DFT results

Crystal & Symmetry & Case & Method & Remark & Principal ¹⁷⁷Hf hyperfine value (smallest in size) [MHz] & Principal ¹⁷⁷Hf hyperfine value (middle in size) [MHz] & Principal ¹⁷⁷Hf hyperfine value (largest in size) [MHz] \\
\hline
monoclinic hafnium oxide & P2$_1$/c, no. 14 & $\mathrm{In_{Hf}}$–$\mathrm{Cu_{i}}$ center, charge +1, spin 1/2, about C1 symmetry, nucleus: Hf with 7 O at 2.04 to 2.25 Å, 3.78 Å from the atom with the most spin & HSE06 & hardly checked against measurements for such a metal; the isotropic part lacks core polarization & 2.26 & 2.30 & 4.43 \\